Calculated properties

GGA-PBEsol gives Na₂Ga₂S₃Se in Pm (remark: doubtful: it includes the strain energy of another functional's geometry) a ΔE_f of -0.53 eV/atom. PBE+D3(BJ) gives TiReSe₄ in P-6m2 a ΔE_f of -0.57 eV/atom. PET-MAD-S 1.6 (machine-learned potential) predicts that Sc3In2AlN6 in C2/m has a ΔE_f of -1.27 eV/atom. GGA-PBEsol gives K₃Br₂I in P-6m2 a ΔE_f of -1.74 eV/atom. GGA-PBE predicts that cubic spinel Zn₂GeO₄ has a ΔE_f of -1.46 eV/atom. PET-OMat-S (machine-learned potential) predicts that Mn₂TeSe in R-3m has a ΔE_f of -0.21 eV/atom. r2SCAN+D4 gives BiSbTe3 in R3m a ΔE_f of -0.20 eV/atom. MACE-MPA-0 (machine-learned potential) predicts that ZnSiAs₂ in P4/mmm (remark: doubtful: it relaxed to a cell whose proportions differ from the given one's by over 8%) has a ΔE_f of 0.37 eV/atom. As measured, ZnSiAs2 (I-42d) has a formation enthalpy of -92.9 kJ/mol.